rev-vdW-DF2 run on elementary step CHNH* + * → CH* + NH* on Ru(0001) (remark: not checked against measurements) finished: reaction energy with each species adsorbed separately = -0.98 eV
HSE06 hybrid DFT run on m-hafnium(IV) oxide, Al_Hf center, net spin 2 μB at charge +1 and 1 μB at charge 0 (remark: the same atoms are lower as another defect) finished: mass-weighted lattice relaxation ΔQ between the +1 and 0 charge states = 2.90 amu^½ Å, maximum atomic displacement between charge states +1 and 0 = 0.14 Å
ωB97M-V without VV10//ωB97X-D3(BJ) run on gaseous InMe3(NMe3), name: trimethyl(trimethylamine)indium finished: dipole moment = 3.89 D
r2SCAN+rVV10 run on single Pb atom on suspended graphene with a one-ring pore (six C atoms removed) and N substituted at its 6 rim sites, where it lands, in a periodic sheet of 66 atoms finished: E_vac − EF on the atom's side = 3.97 eV
harmonic transition-state theory on r2SCAN+rVV10//rev-vdW-DF2 run on *CH2C → *CH2 + *C on δ-Ni2Si(100) (Ni-terminated, cell axes b < a < c) (remark: the same calculation in rev-vdW-DF2 missed its lab check on barriers) finished: log10 k_fwd (s⁻¹) at 200 °C = -4.0, log10 k_fwd (s⁻¹) at 300 °C = -1.1, log10 k_fwd (s⁻¹) at 400 °C = 1.0, log10 of the reverse reaction rate per site in s⁻¹ at unit coverages and 300 °C = 8.1
transition-state theory on r2SCAN+rVV10 run on β-Si3N4(0001) with mixed NH2 (6.0 per nm²) and NH (6.0 per nm²) termination, reaction N-H* + AlMe2(OiPr) → N-AlMe(OiPr)* + CH4 (first ligand exchange), 1.50 nm² cell (remark: this method missed its lab check on barriers) finished: log10 k_ads→TS (k in s⁻¹) at 100 °C = -4.3, log10 k_ads→TS (k in s⁻¹) at 200 °C = -0.7, log10 k_ads→TS (k in s⁻¹) at 300 °C = 1.7, log10 k_ads→TS (k in s⁻¹) at 400 °C = 3.4
r2SCAN with HSE06 band edges run on diamond-cubic germanium, Be_Ge center (remark: a further charge may be stable; this method missed its lab check) finished: highest stable charge state = 0.00 e, lowest stable defect charge state = -2 e
detailed balance with unit sticking on r2SCAN+rVV10//rev-vdW-DF2 run on CH3CH2CH3 on Si-terminated TiSi(210) (b < c < a setting) (remark: the same calculation in rev-vdW-DF2 missed its lab check on binding energies) finished: log10 of the thermal desorption rate constant k_des in s⁻¹ at 200 °C = 11.0, log10 of the thermal desorption rate constant k_des in s⁻¹ at 300 °C = 11.7, log10 of the thermal desorption rate constant k_des in s⁻¹ at 400 °C = 12.2
r2SCAN+rVV10 run on glassy Hf2Si2O5N2, reaction Hf-N + H2O → Hf-OH + H-N of one molecule with one Hf-N bond, at one 2.08 Å bond picked for a low transition state and for a low product, with the attacked Hf bonded to 3 N and 2 O, and the leaving N to 1 Si and 2 Hf at angles of 97° and 117° to the bond (remark: this method missed its lab check on reaction energies; a learned potential made the glass; other bonds change too; the search is unsure in glasses with a metal; the attacked bond doesn't fully break) finished: ΔrG at 25 °C and gas partial pressures of 1 bar each = -1.20 eV, ΔrG at 400 °C and gas partial pressures of 1 bar each = -0.54 eV, ΔrG at 900 °C and gas partial pressures of 1 bar each = 0.29 eV
r2SCAN with HSE06 band edges run on trigonal lithium metaniobate, Cu_i center, in the growth that favours it most, with chemical potentials relative to the elements of 0 eV for Cu (remark: a lower state may be missing; the guest may have taken a host atom's site; not checked against measurements) finished: ΔEf(q = +4) with the Fermi energy at the VBM = -7.16 eV, ΔEf(q = +3) with the Fermi energy at the VBM = -6.37 eV, ΔEf(q = +2) with the Fermi energy at the VBM = -4.40 eV, ΔEf(q = +1) with the Fermi energy at the VBM = -1.47 eV, ΔHf (EF = E_VBM + Eg/2) = 0.63 eV
CCSD(T)//ωB97X-D3(BJ) run on reaction CoH2Cl(g) → CoHCl(g) + H(g) (remark: not checked against measurements; some of this molecule's thresholds have a large triples correction; a ground state's spin is unsure; a species has a lower, rearranged form) finished: bond strength (BDE, 0 K) = 1.03 eV
harmonic transition-state theory on r2SCAN+rVV10//rev-vdW-DF2 run on Si3H8(a) + Cl(a) → SiH3SiH2SiH2(a) + HCl(a) on CsCl-type RuSi(110) (Ru/Si-terminated) (remark: the same calculation in rev-vdW-DF2 missed its lab check on barriers; an adsorbate has partly split) finished: log10 of the forward rate constant in site⁻¹ s⁻¹ at 200 °C and unit coverages = 1.5, log10 of the forward rate constant in site⁻¹ s⁻¹ at 300 °C and unit coverages = 3.4, log10 of the forward rate constant in site⁻¹ s⁻¹ at 400 °C and unit coverages = 4.7, log10 of the reverse reaction rate per site in s⁻¹ at unit coverages and 300 °C = 10.7
ωB97M-V//ωB97X-D3(BJ) run on gas-phase dissociation SiCl3(NEt2) → SiCl3 + NEt2 (remark: not checked against measurements) finished: bond strength (BDE, 0 K) = 4.22 eV
r2SCAN with HSE06 band edges run on GaAl7N8 [Cm], Fe_Ga center, an ordered alloy (remark: less sure for a partly filled d or f shell; the host's gap may be too narrow; this method missed its lab check) finished: donor level (+1/0) above Ev = 0.90 eV, donor level (+1/0) below Ec = 4.33 eV, acceptor level (0/-1) above Ev = 3.68 eV, acceptor level (0/-1) below Ec = 1.55 eV
r2SCAN+rVV10 run on bare (010) surface of NiSi (space group Pnma, b < a and b < c), C atom (in CH3Cl2Si; bonded to 3 H and Si) of reacted SiMeCl3 (split into CH3Cl2Si (on Ni and Si) and Cl (on Si)), coverage 0.89 per nm² (remark: the thin slab distorts; the surface is metastable, as it has a lower form; other products may be lower) finished: d_C-H = 1.09 Å, d_C-Si = 1.85 Å, Δz above the uppermost heavy atom of the adsorbate-free surface = 3.6 Å
scalar-relativistic Hartree-Fock run on isolated Rb⁰–Hg⁰ atom pair, lowest electronic state found, classical scattering by the repulsive part of the potential, by centre-of-mass energy (remark: not checked against measurements) finished: diffusion cross section at 100 eV = 5.48 Å², diffusion cross section at 300 eV = 3.46 Å², diffusion cross section at 1000 eV = 1.97 Å², diffusion cross section at 3000 eV = 1.08 Å²
r2SCAN-D4//ωB97X-D3(BJ) run on the reactant complex of the gas-phase protolysis CoCl2 + N2H4 → Co(NH2NH)Cl + HCl, quartet (remark: not checked against measurements) finished: relative enthalpy ΔH at 298 K (isolated reactants taken as zero) = -123.9 kJ mol⁻¹
HSE06 hybrid DFT run on O-site N dopant in amorphous InGaZnO (In/Ga/Zn = 1/1/2), at an O site originally bonded to In at 2.04 Å, Zn at 2.07 Å, Zn at 2.10 Å, In at 2.17 Å (remark: a learned potential made the glass; not checked against measurements, and a related check on crystals missed; a single hole may be bound too weakly; one site in one model) finished: donor level (+1/0) below Ec = 0.59 eV, acceptor level (0/-1) below Ec = 1.01 eV, donor level (+1/0) above Ev = 1.92 eV, acceptor level (0/-1) above Ev = 1.50 eV
RPBE//rev-vdW-DF2 run on CuO(cod) adsorbed on Cu(111), cod: 1,5-cyclooctadiene (remark: the same calculation in rev-vdW-DF2 missed its lab check) finished: formation energy relative to Cu(s), CH4(g), H2O(g) and H2(g) = 10.59 eV
r2SCAN+rVV10 run on glassy SiO_x at x = 1.5 (Si44O66 structural model), reaction Si-O + H2O → Si-OH + H-O of one molecule with one Si-O bond, at one 1.6 Å bond picked as typical, with the attacked Si bonded to 4 O, and the leaving O to 2 Si at an angle of 156° to the bond, in the product (remark: the glass is a bond-switching model; the attacked bond doesn't fully break) finished: separation between the Si under attack and the departing O = 1.92 Å, separation between the Si under attack and the incoming molecule's O = 1.68 Å, d(O_molecule–H_transferred) = 3.19 Å, internuclear distance r from the migrating H to the leaving-group O = 0.99 Å
ωB97M-V//ωB97X-D3(BJ) run on electron-induced dipolar dissociation (DD) of an isolated NBr molecule into N⁺ and Br⁻ (remark: not checked against measurements) finished: thermodynamic threshold energy at 0 K = 13.41 eV
DD-RSH-CAM run on alpha-AlF3 [R-3c], Cu on Al's site (remark: less sure for a partly filled d or f shell; the host's gap may be too wide; this method missed its lab check) finished: acceptor level (0/-1) above Ev = 7.21 eV, acceptor level (0/-1) below Ec = 8.31 eV, double acceptor level (-1/-2) above Ev = 14.15 eV, double acceptor level (-1/-2) below Ec = 1.36 eV
r2SCAN+rVV10 with HSE06 band edges run on In3AlAs4 [P-43m], Cr_i center, an ordered alloy, in the growth that favours it most, with chemical potentials relative to the elements of -0.08 eV for Cr (remark: a lower state may be missing; the defect may not keep this charge in a larger cell; not checked against measurements) finished: ΔEf(q = +3) with the Fermi energy at the VBM = 0.94 eV
HSE06 on r2SCAN geometries run on amorphous oxide with a metal composition of In:Ga:Zn = 4:1:1, O atom (bonded to 4 In at 2.11 to 2.40 Å), defect-free, quenched sample 3 (remark: such values missed their lab check; a learned potential made the glass) finished: ¹⁷O quadrupolar coupling constant C_Q = 3.10 MHz
rev-vdW-DF2 run on Ta–I bond cleavage in adsorbed TaI, leaving Ta* and I*, on Al3Ta(110) with Al termination (remark: this method missed its lab check) finished: reaction barrier measured from the adsorbed reactant = 0.85 eV
scalar-relativistic r2SCAN run on isolated Tc⁰–Pt⁰ atom pair, lowest electronic state found, spin-unrestricted finished: 2M_S at R = 1.5 Å = 1, 2M_S at R = 1.6 Å = 1, 2M_S at R = 1.8 Å = 5, 2M_S at R = 2 Å = 5, 2M_S at R = 2.2 Å = 5
ωB97X-D3(BJ) run on oxidative addition Ru(CH2CHCHCH2)(CO)2(g) + H2(g) → RuH2(CH2CHCHCH2)(CO)2(g) (remark: a species has a lower, rearranged form) finished: Hirshfeld partial charge on Ru in the reaction product = 0.22 e
HSE06-D3(BJ)//r2SCAN+rVV10 run on otherwise hydrogen-covered (0001) face of 4H-SiC with bilayer steps, reaction C2H2(g) → C2H2* (addition to dangling bonds; one C atom bonds to each site) at two neighbouring atoms of a step's edge (bare C and bare C), 2.62 nm² cell (remark: not checked against measurements) finished: reactant adsorption energy (negative if bound) = -0.26 eV, E_rxn (product vs. separated reactants) = -4.37 eV
LAK on r2SCAN geometries run on amorphous In-Zn-O with In:Zn = 1:5, Zn atom (bonded to 4 O; 3.95 Å from the defect) at an O vacancy holding one H (charge +1; as H on metal; the missing O was bonded to 4 Zn; nearest metals Zn at 2.0 Å, Zn at 2.1 Å, Zn at 2.2 Å, Zn at 2.6 Å and Zn at 3.6 Å) (remark: such values missed their lab check; a learned potential made the glass; includes a lasting rearrangement of the glass) finished: ⁶⁷Zn C_Q = -21.2 MHz
PBE0-D3(BJ)/SMD//B3LYP-D4 run on aqueous cleavage of the Si-O bond of Si(OH)3-OH by HF2⁻ with NH4⁺, 3 further explicit waters, etchant at 1 mol/L, its parts already together, associative path (remark: this method missed its lab check; the change with temperature is unreliable) finished: log10(k_Eyring/s⁻¹) per bond at 80 °C with 1 mol/L pre-associated etchant = 4.3
r2SCAN+rVV10 run on CF4 on the chlorinated rutile TiO2(110) surface carrying 2.6 terminal and 2.6 bridging Cl atoms per nm², coverage 0.87 per nm², intact (remark: not checked against measurements; depends on the slab's thickness) finished: adsorption energy (negative if bound) = -0.49 eV
r2SCAN meta-GGA run on Au vacancy on Al/Au-terminated fluorite AuAl2(110), ideal cut (remark: not checked against measurements; its lowest form is Al vacancy plus Al on Au's site; a lower path may exist; may depend on the cell's size; this ideal face wouldn't be stable in equilibrium) finished: Vineyard prefactor for hopping along [-110] = 6.7 THz, abs(ν‡), imaginary mode at the transition state, along [-110] = 2.1 THz